First-principles data

DFT (r2SCAN) run on Sr3In2O6 (R-3c) finished: ρ = 6.00 g/cc, energy relative to the most stable decomposition products = 32 meV per atom, cohesive energy of the solid = 4.95 eV atom⁻¹
DFT (r2SCAN) run on Sr8Ca8Y7BeRu8O48 (P1) finished: ρ = 5.12 g/cc, energy relative to the most stable decomposition products = 34 meV per atom, cohesive energy of the solid = 5.79 eV atom⁻¹
r2SCAN+rVV10 run on LaGeSe3 (No. 14) finished: ρ = 5.95 g/cc, energy relative to the most stable decomposition products = 65 meV per atom, cohesive energy of the solid = 4.55 eV atom⁻¹
DFT (r2SCAN) run on La16Rh15In8C (No. 44) finished: ρ = 8.38 g/cc, energy relative to the most stable decomposition products = 73 meV per atom, cohesive energy of the solid = 5.00 eV atom⁻¹, DOS at EF = 0.57 per eV per atom